DFT results

The F interstitial (F_i) in α-Al2O3 (charge state -1) was studied in PBEsol, where its interatomic separation r(F-Al) for the 2 Al atoms closest to F equals 1.81 Å, its F–Al bond-stretching stiffness for each of the 2 Al atoms closest to F equals 6.7 eV/Å², its interatomic separation r(F-O) for the 6 O atoms closest to F equals 2.19 Å and its F–O bond-stretching stiffness for each of the 6 O atoms closest to F equals 8.9 eV/Å².
F on the P site (F_P) in zinc-blende AlP (charge state +2, F relaxed off-center) was studied in PBEsol, where its length of each of the 2 shortest F–Al contacts, counting neighbors of F and of its unrelaxed position equals 1.92 Å, its F–Al stretching force constant for the 2 nearest Al atoms among the neighbors of F and of its initial site equals 2.5 eV/Å², its interatomic distance between F and the 3rd through 4th nearest of the aluminum atoms neighboring it or its unrelaxed position equals 3.47 Å and its F–Al stretching force constant for the 3rd to 4th nearest Al among the neighbors of F and of its initial site equals -0.4 eV/Å².